Task: estimate the HSE06 on r2SCAN geometries result for an H atom (neighbours Zn at 1.69 Å (which has 4 O), In at 2.43 Å (4 O); nearest O at 2.27 and 2.60 Å) with the most spin in its sphere at interstitial H (charge 0; as H on metal; nearest metals Zn at 1.7 Å, In at 2.4 Å, Zn at 2.7 Å, Zn at 3.0 Å and Zn at 3.8 Å) in reduced-density amorphous InGaZnO₄ (ρ = 5.53 g cm⁻³) (remark: a learned potential made the glass; the structure isn't a minimum in HSE06; this form is never the stable one in HSE06).
Answer: atomic s spin population ρs in the PAW sphere 0.245 electrons